Simulation summary

Hg2SiS4 in I-4 was studied in MACE-MPA-0 (machine-learned potential), where its Hill shear modulus equals 17.20 GPa, its Young's modulus (Voigt–Reuss–Hill average) equals 43.45 GPa, its elastic tensor component C11 equals 49.62 GPa, its elastic tensor component C12 equals 31.28 GPa, its elastic tensor component C13 equals 19.74 GPa and its elastic tensor component C33 equals 39.82 GPa.